Computed values

We ran LAK on r²SCAN geometries on an O atom (bonded to 3 Ga and 1 Zn; 3.73 Å from the defect) at interstitial H (charge +1; as a hydroxyl; nearest metals Ga at 2.3 Å, Ga at 2.5 Å, Zn at 2.6 Å, Ga at 2.6 Å and Zn at 3.1 Å) in amorphous gallium zinc oxide with an atomic Ga:Zn ratio of 5:1 (remark: such values missed their lab check; a learned potential made the glass) and found that its ¹⁷O C_Q is 2.22 MHz.
When an O atom (bonded to 3 In and 1 Ga at 1.98 to 2.25 Å) in amorphous indium gallium oxide with an atomic In:Ga ratio of 1:2 (defect-free, melt-quenched sample 3) is calculated with LAK on r²SCAN geometries (remark: such values missed their lab check; a learned potential made the glass), the ¹⁷O C_Q is -2.28 MHz.
When an O atom (bonded to 2 Ga and 2 Zn at 1.83 to 2.14 Å) in amorphous gallium zinc oxide with an atomic Ga:Zn ratio of 1:2 (defect-free, melt-quenched sample 5) is calculated with r²SCAN with semicore states (remark: such values missed their lab check; a learned potential made the glass; the sign means little, as η is near 1), the ¹⁷O C_Q is 1.80 MHz.
When an O atom (of a hydroxyl; neighbours In at 2.29 Å (which has 6 O), In at 2.38 Å (5 O), In at 2.41 Å (6 O); H at 0.983 Å; 0.98 Å from the defect) at interstitial H (charge -1; as a hydroxyl; nearest metals Ga at 2.3 Å, In at 2.8 Å, In at 2.8 Å, In at 2.9 Å and Ga at 2.9 Å) in amorphous In-Ga-Zn oxide (In:Ga:Zn = 2:3:1) is calculated with r2SCAN (remark: such values missed their lab check; a learned potential made the glass; metals trap two of the electrons, and in HSE06 such forms are almost never as stable as charge +1; includes a lasting rearrangement of the glass), the ¹⁷O C_Q is -5.44 MHz and the EFG asymmetry parameter η is 0.43.
We ran r²SCAN with semicore states on an O atom (bonded to 2 In and 2 Zn at 1.97 to 2.28 Å) in amorphous indium zinc oxide with an atomic In:Zn ratio of 1:2 (defect-free, melt-quenched sample 5) (remark: such values missed their lab check; a learned potential made the glass) and found that its ¹⁷O C_Q is -3.22 MHz.
We ran LAK on r²SCAN geometries on an O atom (bonded to 3 In and 1 Zn at 2.06 to 2.37 Å) in amorphous In-Ga-Zn oxide (In:Ga:Zn = 3:1:1) (defect-free, quenched sample 6) (remark: such values missed their lab check; a learned potential made the glass) and found that its ¹⁷O C_Q is 2.50 MHz.
When an O atom (bonded to 3 In and 1 Zn at 2.04 to 2.38 Å) in amorphous multicomponent oxide with In, Ga and Zn cations in a mole ratio of 4:1:1 (defect-free, melt-quenched sample 6) is calculated with r²SCAN with semicore states (remark: such values missed their lab check; a learned potential made the glass), the ¹⁷O C_Q is -1.55 MHz.
We ran LAK on r²SCAN geometries on an O atom (bonded to 2 Ga and 1 Zn; 2.79 Å from the defect) at an O vacancy (charge +2; the missing O was bonded to 2 Ga and 1 Zn; nearest metals Ga at 2.0 Å, Zn at 2.2 Å, Ga at 2.2 Å, Ga at 2.9 Å and Ga at 2.9 Å) in amorphous In-Ga-Zn oxide (In:Ga:Zn = 1:3:2) (remark: such values missed their lab check; a learned potential made the glass) and found that its ¹⁷O C_Q is 5.13 MHz.
When an O atom (bonded to 3 In and 1 Zn; 3.13 Å from the defect) at interstitial H (charge -1; as a hydroxyl; nearest metals Zn at 2.6 Å, In at 2.6 Å, In at 2.9 Å, In at 2.9 Å and In at 3.0 Å) in amorphous In-Ga-Zn oxide (In:Ga:Zn = 2:1:2) is calculated with HSE06 on r²SCAN geometries (remark: such values missed their lab check; a learned potential made the glass; it may ionize in a larger cell; metals trap two of the electrons, and in HSE06 such forms are almost never as stable as charge +1), the ¹⁷O C_Q is 2.86 MHz.
When an O atom (bonded to 1 Ga and 2 Zn at 1.79 to 1.97 Å) in amorphous gallium zinc oxide with an atomic Ga:Zn ratio of 1:1 (defect-free, melt-quenched sample 6) is calculated with r²SCAN with semicore states (remark: such values missed their lab check; a learned potential made the glass), the ¹⁷O C_Q is 5.83 MHz.
When an O atom (bonded to 3 In and 1 Ga; 3.38 Å from the defect) at an O vacancy (charge +2; the missing O was bonded to 4 In; nearest metals In at 2.1 Å, In at 2.2 Å, In at 2.4 Å, In at 2.7 Å and In at 3.2 Å) in amorphous indium gallium oxide with an atomic In:Ga ratio of 2:1 is calculated with HSE06 on r²SCAN geometries (remark: such values missed their lab check; a learned potential made the glass), the ¹⁷O C_Q is -1.69 MHz.
We ran r²SCAN with semicore states on an O atom (bonded to 2 In, 1 Ga and 1 Zn at 1.88 to 2.22 Å) in amorphous multicomponent oxide with In, Ga and Zn cations in a mole ratio of 1:1:2 (defect-free, melt-quenched sample 7) (remark: such values missed their lab check; a learned potential made the glass) and found that its ¹⁷O C_Q is -2.06 MHz.
When an O atom (bonded to 3 In; to 4 In without the defect; 2.90 Å from the defect) at an O vacancy (charge +2; the missing O was bonded to 2 In and 1 Zn; nearest metals Zn at 2.1 Å, In at 2.5 Å, In at 2.5 Å, Zn at 2.6 Å and In at 3.4 Å) in amorphous In-Zn oxide (In:Zn = 5:1) is calculated with LAK on r²SCAN geometries (remark: such values missed their lab check; a learned potential made the glass), the ¹⁷O C_Q is 3.40 MHz.
We ran LAK on r²SCAN geometries on an O atom (bonded to 2 In and 2 Zn at 2.00 to 2.23 Å) in amorphous indium zinc oxide with an atomic In:Zn ratio of 2:1 (defect-free, melt-quenched sample 3) (remark: such values missed their lab check; a learned potential made the glass; the sign means little, as η is near 1) and found that its ¹⁷O C_Q is -1.26 MHz.
When an O atom (bonded to 2 Ga and 1 Zn; 2.95 Å from the defect) at an O vacancy (charge 0; the missing O was bonded to 3 Ga; nearest metals Ga at 1.4 Å, Ga at 2.2 Å, Ga at 2.8 Å, Zn at 3.3 Å and Ga at 3.3 Å) in amorphous gallium zinc oxide with an atomic Ga:Zn ratio of 2:1 is calculated with r2SCAN (remark: such values missed their lab check; a learned potential made the glass), the ¹⁷O C_Q is 4.81 MHz and the EFG asymmetry parameter η is 0.04.
We ran HSE06 on r²SCAN geometries on an O atom (bonded to 1 In and 2 Ga; 2.65 Å from the defect) at an O vacancy holding one H (charge -1; as H on metal; the missing O was bonded to 1 In and 2 Ga; nearest metals Ga at 1.8 Å, In at 2.4 Å, Ga at 2.8 Å, In at 3.4 Å and Ga at 3.5 Å) in amorphous multicomponent oxide with In, Ga and Zn cations in a mole ratio of 3:2:1 (remark: such values missed their lab check; a learned potential made the glass; it may ionize in a larger cell; metals trap two of the electrons, and in HSE06 such forms are almost never as stable as charge +1) and found that its ¹⁷O C_Q is 5.69 MHz.
When an O atom (bonded to 4 In; 3.34 Å from the defect) at an O vacancy (charge +2; the missing O was bonded to 3 In and 1 Ga; nearest metals In at 2.1 Å, Ga at 2.4 Å, In at 2.5 Å, In at 2.7 Å and Ga at 3.3 Å) in amorphous indium gallium oxide with an atomic In:Ga ratio of 3:1 is calculated with r2SCAN (remark: such values missed their lab check; a learned potential made the glass), the ¹⁷O C_Q is -2.34 MHz and the EFG asymmetry parameter η is 0.27.
We ran HSE06 on r²SCAN geometries on an O atom (bonded to 1 In, 1 Ga and 1 Zn; 2.78 Å from the defect) at an O vacancy with one H 3.4 Å away (charge -1; as H on metal; the missing O was bonded to 3 In and 1 Ga; the metals nearest to the vacant site are Ga at 1.5 Å, Zn at 1.9 Å, Ga at 2.2 Å, Zn at 3.2 Å and Ga at 3.3 Å) in amorphous-phase InGaZnO₄ (remark: such values missed their lab check; a learned potential made the glass; metals trap two of the electrons, and in HSE06 such forms are almost never as stable as charge +1) and found that its ¹⁷O C_Q is 5.41 MHz.
When an O atom (bonded to 1 In, 1 Ga and 2 Zn; 3.38 Å from the defect) at interstitial H (charge +1; as a hydroxyl; nearest metals In at 2.4 Å, Zn at 2.4 Å, Zn at 2.5 Å, Zn at 2.6 Å and Zn at 2.7 Å) in amorphous multicomponent oxide with In, Ga and Zn cations in a mole ratio of 2:1:3 is calculated with LAK on r²SCAN geometries (remark: such values missed their lab check; a learned potential made the glass), the ¹⁷O C_Q is -2.12 MHz.
When an O atom (bonded to 2 In and 1 Ga at 1.85 to 2.10 Å) in amorphous multicomponent oxide with In, Ga and Zn cations in a mole ratio of 5:1:6 (defect-free, melt-quenched sample 7) is calculated with r²SCAN with semicore states (remark: such values missed their lab check; a learned potential made the glass), the ¹⁷O C_Q is 5.79 MHz.
We ran r²SCAN with semicore states on an O atom (bonded to 3 Ga at 1.87 to 1.97 Å) in amorphous In-Ga oxide (In:Ga = 1:5) (defect-free, quenched sample 7) (remark: such values missed their lab check; a learned potential made the glass) and found that its ¹⁷O C_Q is 4.48 MHz.
We ran r2SCAN on an O atom (neighbours Zn at 1.92 Å (which has 4 O), Zn at 1.94 Å (4 O), Zn at 1.98 Å (4 O); 2.41 Å from the defect) at interstitial H (charge -1; as H on metal; nearest metals Zn at 1.7 Å, Zn at 1.7 Å, Zn at 2.2 Å, Zn at 2.8 Å and Zn at 3.4 Å) in amorphous Ga-Zn oxide (Ga:Zn = 1:5) (remark: such values missed their lab check; a learned potential made the glass; usually not the lowest form at this charge) and found that its ¹⁷O C_Q is -3.03 MHz and its EFG asymmetry parameter η is 0.34.
When an O atom (bonded to 2 In and 2 Zn; 3.19 Å from the defect) at an O vacancy (charge 0; the missing O was bonded to 1 In and 3 Zn; nearest metals Zn at 1.6 Å, Zn at 1.8 Å, Zn at 1.8 Å, In at 2.6 Å and Zn at 3.1 Å) in amorphous indium zinc oxide with an atomic In:Zn ratio of 1:3 is calculated with r2SCAN (remark: such values missed their lab check; a learned potential made the glass), the ¹⁷O C_Q is -1.95 MHz and the EFG asymmetry parameter η is 0.55.
We ran LAK on r²SCAN geometries on an O atom (bonded to 1 In and 2 Ga at 1.85 to 2.20 Å) in amorphous multicomponent oxide with In, Ga and Zn cations in a mole ratio of 2:1:1 (defect-free, melt-quenched sample 8) (remark: such values missed their lab check; a learned potential made the glass) and found that its ¹⁷O C_Q is 5.41 MHz.
When an O atom (bonded to 3 In and 1 Zn; 3.59 Å from the defect) at an O vacancy holding one H (charge -1; as H on metal; the missing O was bonded to 1 In and 2 Zn; nearest metals Zn at 1.7 Å, Zn at 1.9 Å, In at 2.1 Å, Zn at 3.3 Å and Zn at 3.5 Å) in amorphous indium zinc oxide with an atomic In:Zn ratio of 1:1 is calculated with r2SCAN (remark: such values missed their lab check; a learned potential made the glass; it may ionize in a larger cell; metals trap two of the electrons, and in HSE06 such forms are almost never as stable as charge +1), the ¹⁷O C_Q is -3.34 MHz and the EFG asymmetry parameter η is 0.53.
We ran HSE06 on r²SCAN geometries on an O atom (bonded to 1 Ga and 3 Zn; to 1 Ga and 2 Zn without the defect; 2.90 Å from the defect) at an O vacancy (charge +2; the missing O was bonded to 1 Ga and 3 Zn; nearest metals Zn at 2.0 Å, Zn at 2.5 Å, Zn at 2.8 Å, Zn at 2.8 Å and Ga at 3.0 Å) in amorphous In-Ga-Zn oxide (In:Ga:Zn = 1:3:6) (remark: such values missed their lab check; a learned potential made the glass; includes a lasting rearrangement of the glass) and found that its ¹⁷O C_Q is -2.75 MHz.
We ran r2SCAN on an O atom (bonded to 2 Ga and 1 Zn; to 2 Ga and 2 Zn without the defect; 1.51 Å from the defect) at interstitial H (charge -1; as a hydroxyl; nearest metals Ga at 2.2 Å, Zn at 2.4 Å, Zn at 2.5 Å, Ga at 2.5 Å and Zn at 2.6 Å) in amorphous In-Ga-Zn oxide (In:Ga:Zn = 1:2:1) (remark: such values missed their lab check; a learned potential made the glass; metals trap two of the electrons, and in HSE06 such forms are almost never as stable as charge +1; includes a lasting rearrangement of the glass) and found that its ¹⁷O C_Q is -4.49 MHz and its EFG asymmetry parameter η is 0.32.
We ran LAK on r²SCAN geometries on an O atom (bonded to 3 In; to 4 In without the defect; 3.37 Å from the defect) at an O vacancy (charge 0; the missing O was bonded to 4 In; nearest metals In at 2.0 Å, In at 2.2 Å, In at 2.5 Å, In at 2.5 Å and In at 3.4 Å) in amorphous-phase In₂O₃ (remark: such values missed their lab check; a learned potential made the glass; it may ionize in a larger cell) and found that its ¹⁷O C_Q is 4.85 MHz.
When an O atom (bonded to 2 In and 1 Ga at 1.82 to 2.12 Å) in amorphous In-Ga oxide (In:Ga = 1:1) (defect-free, quenched sample 5) is calculated with LAK on r²SCAN geometries (remark: such values missed their lab check; a learned potential made the glass), the ¹⁷O C_Q is 4.05 MHz.
When an O atom (bonded to 2 In and 1 Zn; 3.42 Å from the defect) at an O vacancy holding one H (charge -1; as H on metal; the missing O was bonded to 1 In and 3 Zn; nearest metals Zn at 1.9 Å, Zn at 2.0 Å, Zn at 2.1 Å, In at 2.6 Å and Zn at 3.1 Å) in amorphous indium zinc oxide with an atomic In:Zn ratio of 1:5 is calculated with r2SCAN (remark: such values missed their lab check; a learned potential made the glass; metals trap two of the electrons, and in HSE06 such forms are almost never as stable as charge +1), the ¹⁷O C_Q is 5.37 MHz and the EFG asymmetry parameter η is 0.15.